- C2N2O3 (Pnma, #62): rVV10 effective mass of electrons 1.84 m0
- In3LiAs2S2 (P-4m2, #115): r²SCAN effective mass of electrons 0.09 m0